amorphous ternary oxide containing indium and zinc in a mole ratio of 2 to 1, O atom (bonded to 3 In and 1 Zn at 2.04 to 2.28 Å) (the higher in coupling of 2 such), sample 7, generated by quenching, no defect introduced by HSE06 on r²SCAN geometries (remark: such values missed their lab check; a learned potential made the glass) → ¹⁷O quadrupolar coupling constant C_Q 2.69 MHz
amorphous InGaZnO4, O atom (bonded to 2 In, 1 Ga and 1 Zn; 3.36 Å from the defect) at an O vacancy holding one H (charge -1; as H on metal; the missing O was bonded to 2 Ga and 1 Zn; nearest metals Ga at 1.4 Å, Zn at 1.9 Å, Ga at 2.3 Å, Ga at 3.0 Å and Zn at 3.4 Å) by HSE06 on r²SCAN geometries (remark: such values missed their lab check; a learned potential made the glass; it may ionize in a larger cell; metals trap two of the electrons, and in HSE06 such forms are almost never as stable as charge +1) → ¹⁷O quadrupolar coupling constant C_Q 2.74 MHz
amorphous InGaZnO_x (In/Ga/Zn molar ratio 1/3/2), O atom (bonded to 2 In, 1 Ga and 1 Zn; 4.00 Å from the defect) at interstitial H (charge -1; as a hydroxyl; nearest metals Ga at 2.4 Å, Ga at 2.7 Å, Ga at 2.7 Å, Zn at 2.7 Å and Zn at 2.7 Å) by DFT (r2SCAN) (remark: such values missed their lab check; a learned potential made the glass; metals trap two of the electrons, and in HSE06 such forms are almost never as stable as charge +1; includes a lasting rearrangement of the glass) → ¹⁷O quadrupolar coupling constant C_Q -2.80 MHz, EFG asymmetry parameter η 0.63
amorphous InGaZnO_x (In/Ga/Zn molar ratio 1/2/1), O atom (bonded to 2 In and 1 Ga; 2.93 Å from the defect) at interstitial H (charge -1; as H on metal; nearest metals Ga at 1.5 Å, Ga at 2.6 Å, Ga at 2.8 Å, Ga at 3.4 Å and Zn at 3.4 Å) by DFT (r2SCAN) (remark: such values missed their lab check; a learned potential made the glass; usually not the lowest form at this charge; includes a lasting rearrangement of the glass; the sign means little, as η is near 1) → ¹⁷O quadrupolar coupling constant C_Q 4.22 MHz, EFG asymmetry parameter η 0.91
amorphous InGaZnO_x (In/Ga/Zn molar ratio 10/1/1), O atom (bonded to 4 In; 3.31 Å from the defect) at an O vacancy (charge +2; the missing O was bonded to 2 In and 1 Zn; nearest metals Zn at 1.7 Å, In at 2.5 Å, In at 2.6 Å, In at 3.4 Å and In at 3.5 Å) by LAK on r²SCAN geometries (remark: such values missed their lab check; a learned potential made the glass) → ¹⁷O quadrupolar coupling constant C_Q 1.78 MHz
amorphous ternary oxide containing indium and gallium in a mole ratio of 1 to 5, O atom (bonded to 3 Ga; 2.26 Å from the defect) at an O vacancy with one H 4.1 Å away (charge +1; as H on metal; the missing O was bonded to 3 Ga; the metals nearest to the vacant site are Ga at 2.2 Å, Ga at 2.6 Å, Ga at 2.9 Å, Ga at 3.1 Å and Ga at 3.1 Å) by DFT (r2SCAN) (remark: such values missed their lab check; a learned potential made the glass; the sign means little, as η is near 1) → ¹⁷O quadrupolar coupling constant C_Q 4.61 MHz, EFG asymmetry parameter η 0.91
amorphous ternary oxide containing indium and gallium in a mole ratio of 1 to 1, O atom (bonded to 2 In and 1 Ga; 3.19 Å from the defect) at interstitial H (charge -1; as H on metal; nearest metals Ga at 1.6 Å, In at 2.0 Å, Ga at 2.7 Å, In at 2.7 Å and Ga at 3.3 Å) by LAK on r²SCAN geometries (remark: such values missed their lab check; a learned potential made the glass; usually not the lowest form at this charge) → ¹⁷O quadrupolar coupling constant C_Q 4.71 MHz
amorphous ternary oxide containing indium and zinc in a mole ratio of 1 to 2, O atom (bonded to 4 In; 2.63 Å from the defect) at an O vacancy (charge 0; the missing O was bonded to 2 In and 2 Zn; nearest metals Zn at 1.7 Å, In at 2.1 Å, In at 2.1 Å, Zn at 2.7 Å and Zn at 3.3 Å) by LAK on r²SCAN geometries (remark: such values missed their lab check; a learned potential made the glass; it may ionize in a larger cell) → ¹⁷O quadrupolar coupling constant C_Q 1.95 MHz
amorphous InGaZnO_x (In/Ga/Zn molar ratio 3/1/1), O atom (bonded to 2 In, 1 Ga and 1 Zn; 2.86 Å from the defect) at an O vacancy holding two H (charge 0; as two H on metals; the missing O was bonded to 1 In and 2 Ga; nearest metals Ga at 2.0 Å, Ga at 2.2 Å, In at 2.7 Å, In at 3.4 Å and In at 3.6 Å) by LAK on r²SCAN geometries (remark: such values missed their lab check; a learned potential made the glass) → ¹⁷O quadrupolar coupling constant C_Q -2.04 MHz
amorphous ternary oxide containing indium and gallium in a mole ratio of 2 to 1, O atom (bonded to 2 In and 2 Ga; 3.95 Å from the defect) at interstitial H (charge +1; as a hydroxyl; nearest metals Ga at 2.5 Å, In at 2.7 Å, In at 2.8 Å, Ga at 3.1 Å and In at 3.1 Å) by LAK on r²SCAN geometries (remark: such values missed their lab check; a learned potential made the glass; includes a lasting rearrangement of the glass) → ¹⁷O quadrupolar coupling constant C_Q 1.43 MHz
amorphous ternary oxide containing indium and zinc in a mole ratio of 1 to 3, O atom (bonded to 4 Zn; 2.98 Å from the defect) at an O vacancy holding one H (charge +1; as H on metal; the missing O was bonded to 2 In and 2 Zn; nearest metals Zn at 1.9 Å, Zn at 2.2 Å, In at 2.4 Å, In at 2.4 Å and Zn at 3.1 Å) by DFT (r2SCAN) (remark: such values missed their lab check; a learned potential made the glass) → ¹⁷O quadrupolar coupling constant C_Q 1.79 MHz, EFG asymmetry parameter η 0.78
amorphous In2O3, O atom (bonded to 4 In; 3.24 Å from the defect) at an O vacancy (charge 0; the missing O was bonded to 4 In; nearest metals In at 1.9 Å, In at 2.1 Å, In at 2.3 Å, In at 2.8 Å and In at 3.9 Å) by HSE06 on r²SCAN geometries (remark: such values missed their lab check; a learned potential made the glass; the structure isn't a minimum in HSE06; it may ionize in a larger cell) → ¹⁷O quadrupolar coupling constant C_Q 3.44 MHz